Computed values

When Ta_Ti (site 1 of 3) in CGa6Ti10 (P-31m, #162) (5% Ta) is calculated with DFT-r2SCAN, the mean density of states in a window of roughly ±0.4 eV centred on EF is 0.809 states/eV per atom.
We ran DFT-PBEsol on Br_Se (site 2 of 2) in ordered ZnS0.25Se0.75 (I-42m, #121) (1 in 12) and found that its calculated max. energy gap near EF is 1.326 eV and its calculated electronic gap between occupied and empty levels is 0.000 eV.
We ran r2SCAN-L on the (100) surface of KZrF5 (Immm) (10.4 Å film) and found that its electron affinity χ is 2.0 eV.
We ran PBEsol+DMFT on the CoLaSr(100) surface (Cmcm, #63) (3.9 Å film) (remark: doubtful: a label or description may not fit the structure that was computed) and found that its quasiparticle mass renormalisation is 1.113.
When Al_Si in Si2Y3 (P4/mbm, #127) (12.5% Al) is calculated with DFT-r2SCAN, the mean density of states in a window of roughly ±0.4 eV centred on EF is 0.778 states/eV per atom.
When neutral V_Au in AuCu4Zr (F-43m, #216) (24-atom cell, from the pure elements) is calculated with AM05 (remark: doubtful: it includes the strain energy of another functional's geometry), the E_form is 3.6 eV.
When Te_As (site 2 of 2) in Al3As4In2Sb (I-4m2, #119) (1 in 12) is calculated with DFT-r2SCAN, the a-axis lattice constant is 4.233 Å, the unit cell dimension c is 29.98 Å, the average distance from the dopant site to its 4 nearest neighbors is 2.821 Å and the volume change per atom is 2.273 %.
When Ir2LiMg2Zn3 (C222, #21) is calculated with DFT-r2SCAN, the average bond length from Li to its 12 closest atoms is 2.725 Å.
When Ge_Bi in Bi2O12S3 (C2/c, #15) (1 in 4) is calculated with DD-r2SCANH (remark: doubtful), the calculated max. energy gap near EF is 3.884 eV.
When CrNbCN (R3m) is calculated with PET-OMat-S (machine-learned potential), the min. optical phonon freq. at Γ (imag. as negative) is 165.2 cm⁻¹.
We ran r2SCAN+D3(BJ) on Ag2BeGeS4 (I-4, #82) and found that its static dielectric constant is 9.
We ran DFT-PBEsol on Te_Se (site 2 of 3) in GaLa3MnSe7 (P6_3, #173) (1 in 28) (remark: not the ground state) and found that its substitution energy E_sub is 0.8 eV.